{"formula": "HgZnSe2", "sg": "P3m1", "xc": "Stillinger-Weber (force field)", "lowest optical phonon at the zone centre (negative if imaginary) [cm⁻¹]": 56.38}
{"formula": "β-LiAg", "sg": "No. 221", "xc": "DFT (r2SCAN)", "electron-phonon coupling constant λ": 0.410, "electrons' mean free path at 300 K [nm]": 14.47}
{"formula": "cubic KTaO3", "case": "(001) plane strained biaxially by -2%", "xc": "DFT (PBEsol)", "energy relative to the unstrained cell [meV/atom]": 17.78, "mean in-plane stress, positive in tension [GPa]": -11.41}
{"formula": "GaAlSb2", "sg": "No. 115", "xc": "DFT (PBEsol)", "remark": "without LO-TO splitting", "highest zone-center phonon [cm-1]": 325}